{"formula": "Cu2Ga2TeS3", "sg": "C2", "xc": "DFT (r2SCAN)", "median energy of the optical transitions [eV]": 4.862, "energy of mixing from CuGaTe2 and CuGaS2 in the I-42d structure [meV/atom]": 41.77}
{"formula": "Co₃Si(1 0 0) surface", "sg": "Pmmn, no. 59", "case": "5.9 Å thick film", "xc": "hybrid DFT (HSE06)", "remark": "doubtful: it includes the strain energy of another functional's geometry", "surface energy [J/m²]": 1.18}
{"formula": "SrPb₂O₂Cl₂", "sg": "C2/m, no. 12", "xc": "rVV10", "remark": "without LO-TO splitting", "highest zone-center phonon [cm⁻¹]": 404}
{"formula": "Cs2WBr6", "sg": "Fm-3m", "case": "(110) surface, 11.2 Å film", "xc": "DFT-PBEsol", "density of states within about 0.2 eV of the Fermi level [states/eV per atom]": 1.353}
{"formula": "WFe₂Al", "sg": "P4/mmm, no. 123", "xc": "DFT (LDA)", "density of states within about 0.2 eV of the Fermi level [states/eV per atom]": 0.958, "mean Fermi velocity [10⁵ m/s]": 2.661}
{"formula": "Sc₃In₂Se₆(0 1 0) surface", "sg": "C2/m, no. 12", "case": "11.5 Å thick film", "xc": "DFT (LDA)", "work function [eV]": 5.10}
{"formula": "LaScRhSi₂", "sg": "I4̄m2, no. 119", "xc": "DFT-PBEsol", "volume [Å³ per atom]": 19.0}
{"formula": "Zn₃SSe₂", "sg": "Cm, no. 8", "case": "Se-site Sb (site 1 of 4), 1-in-12 replacement", "xc": "r²SCAN+D3(BJ)-ATM", "theoretical widest gap near the Fermi level [eV]": 1.478, "theoretical gap between filled and empty levels [eV]": 0.000}
{"formula": "TaNb₆C₃N₄", "sg": "Cm, no. 8", "case": "neutral vacant Nb site (site 4 of 6), periodic cell with 42 atoms", "xc": "vdW-DF", "density of states within about 0.4 eV of the Fermi level [states/eV per atom]": 0.404}
{"formula": "LaAu2GaSi", "sg": "P4/nmm", "case": "(100) surface, 10.8 Å film", "xc": "hybrid DFT (HSE06)", "work function [eV]": 4.10}
{"formula": "Ba₃Zr₂PbO₉", "sg": "P3̄m1, no. 164", "xc": "DFT-PBEsol", "elastic constant C44 [GPa]": 91.00, "Poisson's ratio (Hill average)": 0.262, "longitudinal speed of sound in a polycrystal [km/s]": 6.108, "transverse speed of sound in a polycrystal [km/s]": 3.468, "elastic Debye temperature [K]": 466.2, "hole mass (harmonic mean over directions) [m_e]": 1.187}
{"formula": "EuMg2Si2", "sg": "Fmmm", "xc": "DFT (r2SCAN)", "magnetic moment [μB per atom]": 1.43}
{"formula": "Sr3Rh8B6", "sg": "Fmmm", "xc": "DFT-PBEsol", "density of states within about 0.4 eV of the Fermi level [states/eV per atom]": 0.272}
{"formula": "TiTaCo3Cu", "sg": "R3m", "case": "Zr substituting for Ti, 1 in 4", "xc": "DFT-PBEsol", "density of states within about 0.4 eV of the Fermi level [states/eV per atom]": 1.314}
{"formula": "MoCr", "sg": "Pm3̄m, no. 221", "xc": "HSE12s", "theoretical band gap [eV]": 0.00}
{"formula": "SrInP", "sg": "P4/nmm, no. 129", "xc": "optB86b-vdW", "density of states within about 0.4 eV of the Fermi level [states/eV per atom]": 0.302}
{"formula": "BaRh₂In₉", "sg": "P6/mmm, no. 191", "case": "In-site Ge (10-fold site), 1-in-18 replacement", "xc": "PET-OMat-S (machine-learned potential)", "substitution energy [eV]": 0.35}
{"formula": "Hf₃SnS₈", "sg": "P2/m, no. 10", "xc": "rVV10", "electron effective mass [electron masses]": 0.43}
{"formula": "TiVMo₂O₁₀", "sg": "P4, no. 75", "case": "Mo-site Nb, 1-in-4 replacement", "xc": "DFT-PBEsol", "net spin moment of the cell [μB]": 0.993, "largest spin moment on one atom [μB]": 0.375}
{"formula": "Zr₂TiSe₃Te₃", "sg": "P3m1, no. 156", "case": "Se-site P (site 3 of 3), 1-in-12 replacement", "xc": "rVV10", "substitution energy [eV]": 1.43}
{"formula": "Fe₄ZnGa(0 1 0) surface", "sg": "C2/m, no. 12", "case": "6.0 Å thick film", "xc": "PBEsol+DMFT", "largest lasting moment of a d shell in the paramagnet [μB]": 2.368, "largest instantaneous moment of a d shell [μB]": 2.644}
{"formula": "InAl5As6", "sg": "R3", "case": "neutral As vacancy (site 1 of 4), 24-atom cell", "xc": "MS1", "remark": "doubtful", "net spin moment of the cell [μB]": 1.001}
{"formula": "MoPd6Zn", "sg": "P4/mmm", "case": "neutral B interstitial, 32-atom cell", "xc": "hybrid DFT (HSE06)", "density of states within about 0.4 eV of the Fermi level [states/eV per atom]": 0.310}
{"formula": "kotoite-type Mn₃B₂O₆", "xc": "B3LYP", "remark": "not the ground state", "theoretical widest gap near the Fermi level [eV]": 3.833, "theoretical gap between filled and empty levels [eV]": 3.833, "largest spin moment on one atom [μB]": 4.431}
{"formula": "Mo₃S₃I", "sg": "R3̄, no. 148", "xc": "DFT (LDA)", "density of states within about 0.4 eV of the Fermi level [states/eV per atom]": 0.577}
{"formula": "ZnIn₄P₄S(112̄0) surface", "sg": "R3m, no. 160", "case": "8.2 Å thick film", "xc": "WC", "theoretical smallest direct gap [eV]": 1.403}
{"formula": "Zn₃Se₂Te", "sg": "P3m1, no. 156", "case": "neutral Te self-interstitial, periodic cell with 48 atoms", "xc": "DFT (r2SCAN)", "largest shift of a host atom [Å]": 1.172}
{"formula": "LiAgGa2S4", "sg": "I-42m", "case": "Zn substituting for Ga, 1 in 8", "xc": "DFT (r2SCAN)", "largest spin moment on one atom [μB]": 0.071}
{"formula": "PbCd₄Te₅(1 0 0) surface", "sg": "Imm2, no. 44", "case": "9.2 Å thick film", "xc": "vdW-DF3-opt2", "remark": "doubtful: it includes the strain energy of another functional's geometry", "surface energy [J/m²]": 0.29}
{"formula": "Y3AlC3", "sg": "Pmma", "case": "Sn substituting for Al, 1 in 4", "xc": "SOGGA", "remark": "doubtful: it includes the strain energy of another functional's geometry", "substitution energy [eV]": -0.45}
{"formula": "TiAl₃Co₂Cu₄", "sg": "Amm2, no. 38", "xc": "TM", "remark": "doubtful: it includes the strain energy of another functional's geometry", "formation energy [eV per atom]": -0.36}
{"formula": "Pb2HgO2Cl2", "sg": "C2/m", "case": "(110) surface, 11.0 Å film", "xc": "DFT (LDA)", "ionization energy [eV]": 6.16}